formula; symmetry; case; theory; result
trigonal O₆Os₂Sr; P3̄1m; -; r2SCAN meta-GGA; "lattice parameter a 5.305 angstrom; cell length c 5.129 angstrom; mass density 7.494 g cm⁻³; average distance from each atom to its closest neighbor 2.012 angstrom; shortest Os–neighbor distance in the first coordination shell 1.946 angstrom; d_max from Os to its first coordination shell 1.946 angstrom"
monoclinic Au₂BiGe₂Sb; Pm; -; r2SCAN meta-GGA; "lattice parameter a 5.016 angstrom; mass density 10.59 g cm⁻³; average distance from each atom to its closest neighbor 2.695 angstrom; shortest Ge–neighbor distance in the first coordination shell 2.603 angstrom; d_max from Ge to its first coordination shell 2.659 angstrom"
ScTaO4; C2/c; -2.4% biaxial strain in the (001) plane; HSE06 hybrid DFT; "lattice parameter a 6.594 angstrom; length of lattice vector b 10.38 angstrom; cell length c 4.942 angstrom; mass density 7.481 g cm⁻³; average distance from each atom to its closest neighbor 1.933 angstrom; shortest Sc–neighbor distance in the first coordination shell 2.105 angstrom"
Ca2SSe; R-3m; -1.5% biaxial strain in the (0001) plane; r2SCAN meta-GGA; "lattice parameter a 4.055 angstrom; cell length c 20.39 angstrom; mass density 3.280 g cm⁻³; average distance from each atom to its closest neighbor 2.876 angstrom; shortest Ca–neighbor distance in the first coordination shell 2.858 angstrom; d_max from Ca to its first coordination shell 2.928 angstrom"